Computed values

Ca2Cu3Ge2P2Pd (space group C2)
functional: r2SCAN
Cu-site bond length averaged over the 4 nearest neighbours: 2.420 Å

Cd2Hg6S5Se3 (space group P3m1)
functional: r2SCAN
calculated density: 6.946 g/cc
mean distance to the closest neighbouring atom: 2.589 Å
unit-cell parameter a: 4.258 Å
c-axis lattice parameter: 27.79 Å
Cd-site bond length averaged over the 4 nearest neighbours: 2.591 Å

Ga2Al4N3P3 (space group Cm), +2% biaxial strain in the (100) plane
functional: HSE06
distance from aluminum to the furthest atom in its first coordination sphere: 2.032 Å
perpendicular strain ε_⊥ along the (100) normal: -1.306 %

C6H8N10O10 (space group P-1), -0.5% biaxial strain in the (001) plane
functional: r²SCAN+D3(BJ)
energy difference ΔE with respect to the unstrained lattice: 0.044 meV atom⁻¹
average in-plane normal stress (+ tensile, − compressive): -0.158 GPa